compound, space group, case, theory, remark, result
Cs4Au4Se2TeS, Imm2, -, GGA-PBEsol, -, hole mass (harmonic mean over directions) 0.701 m_e
RbO₂Cl, Cmcm, +5.4% shear deformation between [001] and [100], GGA-PBEsol, -, mean electronic relative permittivity 2.604; long-wavelength refractive index (mean over directions) 1.614
BeCd2Zn2Te5, R3m, -, HISS, -, mean electron effective mass 0.14 electron masses
PdCu₂Al intermetallic, P4/mmm, -, r²SCAN, -, volume 12.9 Å³ per atom
SrLa₂S₂H₄, I4/mmm, same cell size and shape as SrAc₂S₂H₄, SOGGA, without LO-TO splitting, highest zone-center phonon frequency 945 cm⁻¹
Ti₃Cu intermetallic, Pm3̄n, -, PET-MAD-S 1.6 (machine-learned potential), without LO-TO splitting, highest zone-center phonon frequency 278 cm⁻¹
Cs2TeS2, Cmc21, -, r²SCAN, doubtful, mean electron effective mass 0.61 electron masses
AgPt₂Zn₂Ga₂ intermetallic, R3̄m, -, r²SCAN, -, resistivity at 300 K 11.7 μΩ cm
TaPt intermetallic, Cmcm, -, r²SCAN, -, longest distance from Ta to its first shell of neighbours 2.831 Å
lithium strontium phosphide (LiSrP), P6̄m2, -, PBEsol+D3, -, volume 21.5 Å³ per atom
BaPdSi3, I4mm, -, HISS+SOC, -, volume 19.5 Å³ per atom
NiAs-type titanium monoarsenide, -, pressure: 2 GPa, optB88-vdW, -, volume 17.5 Å³ per atom
CaYRh₂ intermetallic, Fm3̄m, -, GGA-PBEsol, -, resistivity at 300 K 4.2 μΩ cm
Ti5W, P4/mmm, -, optB86b-vdW, -, density of states within about 0.2 eV of the Fermi level 1.999 states/eV per atom
TiCr₂ intermetallic, Fd3̄m, "ε_[111] = -0.5%, uniaxial", r²SCAN, -, "density of states within about 0.2 eV of the Fermi level 0.481 states/eV per atom; energy relative to the unstrained cell 0.242 meV/atom; uniaxial stress, positive in tension -1.141 GPa"
SrAu₂ZnGa intermetallic, I4̄m2, -, vdW-DF-cx, -, formation energy -0.54 eV per atom